First-principles data

With r²SCAN, we obtain for an isolated 0.73 nm thick (100) slab of PtAl (P213) (6 atomic layers, both faces Al/Pt-terminated and cut 0.92 Å above the next Al/Pt layer, 300 K, current along the more conductive in-plane <100> axis) (remark: not checked against measurements) a ballistic conductance per width of 4.47 G₀/nm, a ballistic conductance per cross-sectional area of 0.473 ×10¹⁵ S/m², a ratio to the bulk's ballistic conductance per area of 2.34 and a ratio to the bulk's conductivity (at the same constant relaxation time) of 2.11.